First-principles data

crystal	symmetry	system	functional	remark	result
NV	P-6m2	constrained to the TaN lattice	vdW-DF-cx	-	mean Fermi velocity 2.106 10⁵ m/s
CsCl-type AlRu	-	-	DFT (PBE)	doubtful	mean Fermi velocity 5.591 10⁵ m/s
Eu2OTe	R-3m	uniaxial strain ε = +1.6% along [11-20]	DFT (PBE)	-	mean Fermi velocity 1.441 10⁵ m/s; largest spin moment on one atom 6.601 μB; energy relative to the unstrained cell 0.677 meV/atom; uniaxial stress, positive in tension 0.643 GPa
CNNb2	P4/mmm	+2.25% [110]/[001] shear strain	WC	-	mean Fermi velocity 7.933 10⁵ m/s
PdIn3	Immm	-	DFT (PBEsol)	doubtful	mean Fermi velocity 9.603 10⁵ m/s
PtNiS2	Pmmm	-3% biaxial strain in the (001) plane	DFT (PBEsol)	doubtful	mean Fermi velocity 2.991 10⁵ m/s
Cu2Ni	I4/mmm	-	DFT (r2SCAN)	-	mean Fermi velocity 5.481 10⁵ m/s
Ru2TaTi	Fm-3m	-	DFT-LDA	-	mean Fermi velocity 3.640 10⁵ m/s
As2Ba	P6/mmm	-	DFT (PBEsol)	doubtful	mean Fermi velocity 4.326 10⁵ m/s
Nb3Sn	Pm-3m	biaxial ε∥ = -0.5%, (111) plane	DFT (r2SCAN)	doubtful	mean Fermi velocity 3.062 10⁵ m/s
HfMoN2	P-3m1	-	DFT-LDA	-	mean Fermi velocity 3.952 10⁵ m/s; shear modulus (Hill average) 214.1 GPa; Young's modulus (Hill average) 528.0 GPa; elastic constant C11 524.3 GPa; elastic constant C12 194.1 GPa; elastic constant C13 198.6 GPa
BNNiP	P-6m2	biaxial ε∥ = +2.4%, (0001) plane	DFT-LDA	doubtful	mean Fermi velocity 2.733 10⁵ m/s
TaNbP2	Pmm2	-0.8% uniaxial strain along [010]	DFT (PBE)	doubtful	mean Fermi velocity 3.422 10⁵ m/s
CdSb2Ti	P3m1	-	SCAN	-	mean Fermi velocity 2.222 10⁵ m/s
SnTa	P-3m1	-	BLYP	-	mean Fermi velocity 3.772 10⁵ m/s
AuBSe2	P3m1	-	DFT (r2SCAN)	doubtful	mean Fermi velocity 7.861 10⁵ m/s
TaNbAsP	Imm2	+1.5% biaxial strain in the (010) plane	DFT (PBE)	-	mean Fermi velocity 3.313 10⁵ m/s
TaNbC2	P4/mmm	-	TPSS	doubtful	mean Fermi velocity 8.548 10⁵ m/s
L12 MnNi3	-	-	DFT-LDA	doubtful	mean Fermi velocity 1.958 10⁵ m/s
ordered In0.5Ga0.5Se0.5Te0.5	P4mm	-	optB88-vdW	-	mean Fermi velocity 7.855 10⁵ m/s
EuPbS2	R-3m	on the lattice of YbPbS2	DFT (PBEsol)	-	mean Fermi velocity 1.455 10⁵ m/s; largest spin moment on one atom 6.556 μB
NW	P63mc	-	RPBE	doubtful	mean Fermi velocity 3.790 10⁵ m/s
HfTiSi2	Cmmm	-	DFT (PBE)	doubtful	mean Fermi velocity 3.920 10⁵ m/s
BaSi	Cmcm	(001) biaxial strain, ε∥ = +3%, ε⊥ = 0	DFT (PBE)	doubtful	mean Fermi velocity 3.067 10⁵ m/s
NbP2V	Imm2	-	DFT (PBE)	-	mean Fermi velocity 2.459 10⁵ m/s
SiTa	P63/mmc	at a pressure of 4.5 GPa	DFT-LDA	doubtful	mean Fermi velocity 3.931 10⁵ m/s
PbSb2Si	R3m	-	PBE+D3(BJ)	doubtful	mean Fermi velocity 5.658 10⁵ m/s
1T-PtTe2	-	at a pressure of 3 GPa	DFT-LDA	doubtful	mean Fermi velocity 6.071 10⁵ m/s
NTa	P63mc	-	DFT (PBEsol)	doubtful	mean Fermi velocity 3.096 10⁵ m/s
C2TaV	P-6m2	uniaxial strain ε = -1% along [0001]	MS2	doubtful	mean Fermi velocity 4.059 10⁵ m/s
MgRh	Pm-3m	constrained to the MgAg lattice	SCAN	-	mean Fermi velocity 6.242 10⁵ m/s
ordered MnS0.5Te0.5	R-3m	uniaxial strain ε = +2.4% along [0001]	DFT (PBEsol)	-	mean Fermi velocity 2.035 10⁵ m/s; largest spin moment on one atom 3.744 μB; energy relative to the unstrained cell 1.976 meV/atom; uniaxial stress, positive in tension 1.496 GPa